Calculations on a CuGdOSe(1 0 0) slab [No. 129] (7.8 Å thin film) with DFT (PBEsol) yield a largest atomic spin magnetic moment of 6.836 Bohr magnetons.